{"compound": "monoclinic CdGa2SnO6", "space_group": "C2/c", "system": "Bi substituting for Sn, 1 out of 4", "method": "HSE06 hybrid DFT", "computed HOMO-LUMO gap [eV]": 0.822, "net magnetic moment of the simulation cell (spin only) [Bohr magnetons]": 1, "maximum local spin moment [Bohr magnetons]": 0.229}
{"compound": "Chevrel-phase Mo3Se4", "system": "Au substituting for Mo, 1 out of 12", "method": "HSE06 hybrid DFT", "computed HOMO-LUMO gap [eV]": 0.000}
{"compound": "cubic copper(I) tetracyanoborate (CuBC4N4)", "space_group": "P-43m", "system": "F substituting for N, 1 out of 16", "method": "vdW-DF3-opt2", "computed HOMO-LUMO gap [eV]": 1.315}
{"compound": "orthorhombic ordered PbSe0.5Te0.5", "space_group": "Pmmn", "system": "neutral Pb self-interstitial, 32-atom host supercell", "method": "HSE06 hybrid DFT", "computed HOMO-LUMO gap [eV]": 0.000}
{"compound": "orthorhombic In7N2PAs4", "space_group": "Imm2", "system": "neutral In vacancy defect (site 5 of 7), 28-atom host supercell", "method": "r²SCAN+D3(BJ)-ATM", "computed HOMO-LUMO gap [eV]": 0.000}
{"compound": "La2PdO2", "space_group": "I4/mmm", "system": "Gd substituting for La, 1 in 10", "method": "HSE06 hybrid DFT", "computed HOMO-LUMO gap [eV]": 0.000}
{"compound": "wadsleyite (Mg2SiO4)", "space_group": "Imma", "system": "As substituting for Si, 1 in 4", "method": "sX-LDA", "computed HOMO-LUMO gap [eV]": 1.745, "net magnetic moment of the simulation cell (spin only) [Bohr magnetons]": 1, "maximum local spin moment [Bohr magnetons]": 0.239}
{"compound": "trigonal WSnS4", "space_group": "P-3m1", "system": "neutral antisite S on the W sublattice, 48-atom host supercell", "method": "CAM-B3LYP", "computed HOMO-LUMO gap [eV]": 0.000}
{"compound": "triclinic InGa2As3", "space_group": "P1", "method": "DFT-LDA", "computed HOMO-LUMO gap [eV]": 0.025}
{"compound": "MnBiNbO5", "space_group": "P1", "system": "Sn substituting for Bi, 1 in 4", "method": "r²SCAN+rVV10", "computed HOMO-LUMO gap [eV]": 0.720}
{"compound": "Mg2Al2Se5", "space_group": "P-3m1", "system": "Sn substituting for Al, 1 in 8", "method": "rev-vdW-DF2", "remark": "doubtful: the moment doesn't fit the electron count, so bands are partly filled on this k-mesh", "computed HOMO-LUMO gap [eV]": 0.000}
{"compound": "trigonal Bi2STeCl2", "space_group": "P3m1", "system": "Sb substituting for Te, dopant: Sb, 25%", "method": "r²SCAN0", "computed HOMO-LUMO gap [eV]": 0.000}
{"compound": "triclinic InGa3TeSe3", "space_group": "P1", "system": "neutral Ga vacancy defect (site 1 of 6), 32-atom host supercell", "method": "HSE06+D3(BJ)", "computed HOMO-LUMO gap [eV]": 0.000}
{"compound": "NbSi15N16O8", "space_group": "P1", "method": "HISS", "computed HOMO-LUMO gap [eV]": 3.028, "maximum local spin moment [Bohr magnetons]": 0.500}
{"compound": "CuSnSb", "space_group": "F-43m", "system": "Cd substituting for Cu, 1 in 8", "method": "r²SCAN+rVV10", "computed HOMO-LUMO gap [eV]": 0.000}
{"compound": "La2W2O9", "space_group": "P-1", "system": "Ba substituting for W (5-fold site), 1 in 4", "method": "HSE06 hybrid DFT", "computed HOMO-LUMO gap [eV]": 2.567, "net magnetic moment of the simulation cell (spin only) [Bohr magnetons]": 3.999, "maximum local spin moment [Bohr magnetons]": 0.731}